Crystal; Case; Method; Remark; Quadrupolar coupling constant of ⁹¹Zr [MHz]
monoclinic zirconia; Co substituting for Zr (Co_Zr), charge 0, spin 5/2, about C1 symmetry, nucleus: Zr with 7 O at 2.05 to 2.26 Å, 3.8 Å from the atom with the most spin; DD-PBE0 on HSE06 geometries; not checked against measurements; -29.0